Simulation summary

DFT (PBEsol) gives SnSiGe₂ (space group I-42d) (-1.5% biaxial strain in the (001) plane) a hole effective mass (harmonic mean over directions) of 0.070 m_e, an energy difference ΔE with respect to the unstrained lattice of 4.268 meV atom⁻¹ and an average of the two in-plane principal stresses (tension taken as positive) of -1.818 GPa.
DFT (PBEsol) predicts that CdPbSSe (space group Pmm2) (remark: doubtful) has a hole effective mass (harmonic mean over directions) of 0.706 m_e.
DFT-LDA gives Hf₂TiO₆ (space group P-3m1) a hole effective mass (harmonic mean over directions) of 0.704 m_e.
DFT (PBE) predicts that Ba₂ScNbO₆ (space group Pmm2) (+2.4% biaxial strain in the (010) plane, other dimensions held) has a hole effective mass (harmonic mean over directions) of 1.694 m_e.
GLLB-SC predicts that cubic BaZrO3 (space group Pm-3m) (remark: doubtful) has a hole effective mass (harmonic mean over directions) of 1.496 m_e.
DFT (PBEsol) gives W₂Mo₂S₇Se (space group P3m1) (+2% biaxial strain in the (0001) plane) (remark: doubtful: the gap is so narrow that the bands may be inverted) a hole effective mass (harmonic mean over directions) of 0.733 m_e.
r2SCAN meta-GGA predicts that Zn₂SSe (space group P3m1) (+3% uniaxial strain along [11-20]) has a hole effective mass (harmonic mean over directions) of 0.432 m_e, an energy difference ΔE with respect to the unstrained lattice of 4.941 meV atom⁻¹ and a uniaxial stress (tension positive) of 2.516 GPa.
r2SCAN meta-GGA gives BaAlBO₃F₂ (space group P-62c) (-0.75% uniaxial strain along [0001]) (remark: doubtful) a hole effective mass (harmonic mean over directions) of 5.174 m_e.
WC gives Mg₃ZnO₄ (space group Cmmm) (-0.8% uniaxial strain along [010]) (remark: doubtful) a hole effective mass (harmonic mean over directions) of 1.537 m_e.
DFT (PBE) gives Pb₂HfTiO₆ (space group P4/mmm) a hole effective mass (harmonic mean over directions) of 0.415 m_e.
rev-vdW-DF2 predicts that SnGe7S2Se6 (space group Pm) (+1.6% biaxial strain in the (001) plane, other dimensions held) has a hole effective mass (harmonic mean over directions) of 0.603 m_e, an energy difference ΔE with respect to the unstrained lattice of 3.168 meV atom⁻¹ and an average of the two in-plane principal stresses (tension taken as positive) of 1.405 GPa.
rSCAN gives Cu₂InAlO₄ (space group P-3m1) (remark: doubtful) a hole effective mass (harmonic mean over directions) of 3.452 m_e.
GFN1-xTB (tight binding) gives GeSi₄C₅ (space group I-4) a hole effective mass (harmonic mean over directions) of 0.701 m_e, a Hill-averaged shear modulus G_H of 132.0 GPa, a Hill Young's modulus E_H of 323.5 GPa, an elastic modulus C11 of 346.6 GPa and an elastic modulus C12 of 107.0 GPa.
optB88-vdW predicts that SnGe₃O₈ (space group P2) (+2% uniaxial strain along [001]) (remark: doubtful) has a hole effective mass (harmonic mean over directions) of 0.572 m_e.
GFN1-xTB (tight binding) predicts that GeSi5C6 (space group Cm) has a hole effective mass (harmonic mean over directions) of 0.703 m_e.
WC gives Na3GaF6 (space group Fm-3m) (remark: doubtful) a hole effective mass (harmonic mean over directions) of 3.284 m_e.
DFT-LDA gives α-GeSe (-1.5% uniaxial strain along [001]) (remark: doubtful: the gap is so narrow that the bands may be inverted) a hole effective mass (harmonic mean over directions) of 0.243 m_e.
PBE+U predicts that TiSiO₄ (space group Cc) (remark: doubtful) has a hole effective mass (harmonic mean over directions) of 5.162 m_e.
DFT (PBEsol) gives Mg₄Se₃Te (space group P3m1) a hole effective mass (harmonic mean over directions) of 0.498 m_e.
r2SCAN meta-GGA gives a sheet of WSSe (-1% biaxial strain in its plane) a hole effective mass (harmonic mean over directions) of 0.449 m_e, an energy difference ΔE with respect to the unstrained lattice of 3.468 meV atom⁻¹ and an average in-plane stress (tensile positive) of -1.793 N/m.
DFT (PBE) predicts that Y₂ScAlO₆ (space group P4/mmm) (on the lattice of La2ScAlO6) (remark: doubtful) has a hole effective mass (harmonic mean over directions) of 1.114 m_e.
DFT (PBE) gives wurtzite CdS a hole effective mass (harmonic mean over directions) of 0.339 m_e. In the lab, it shows a hole mass of 0.8 m_e (300 K).
WC gives InGaAl₄P₆ (space group C222) (-0.75% uniaxial strain along [010]) a hole effective mass (harmonic mean over directions) of 0.302 m_e.
r2SCAN meta-GGA predicts that TaNb₂AsO₁₀ (space group Pm) has a hole effective mass (harmonic mean over directions) of 1.721 m_e.
DFT (PBEsol) gives a sheet of CrOBr a hole effective mass (harmonic mean over directions) of 0.535 m_e and a maximum site-projected spin moment of 2.394 μ_B.
GLLB-SC predicts that hexagonal ZnSe (+3% biaxial strain in the (0001) plane) has a hole effective mass (harmonic mean over directions) of 0.259 m_e. When unstrained ZnSe (phase not stated) is measured, the hole mass is 0.6 m_e (300 K, zincblende and wurtzite not distinguished).
r2SCAN+rVV10 gives Pb₂SnTiO₆ (space group R3m) a hole effective mass (harmonic mean over directions) of 0.766 m_e.
DFT (PBEsol) predicts that Sc₃In₂N₅ (space group I4/mmm) (+1.5% biaxial strain in the (110) plane) (remark: doubtful: the gap is so narrow that the bands may be inverted) has a hole effective mass (harmonic mean over directions) of 0.387 m_e.
r2SCAN meta-GGA gives TaNbO₅ (space group Pmc2₁) (-1.5% biaxial strain in the (010) plane) (remark: doubtful) a hole effective mass (harmonic mean over directions) of 3.840 m_e.
PBE+D3 predicts that BiBr₃ (space group P-31m) has a hole effective mass (harmonic mean over directions) of 1.147 m_e.
TPSS predicts that Y₂MgP₂Br₂ (space group R3m) has a hole effective mass (harmonic mean over directions) of 1.702 m_e.
DFT (PBE) predicts that Al₂InGaO₆ (space group P-6m2) (remark: doubtful) has a hole effective mass (harmonic mean over directions) of 1.855 m_e.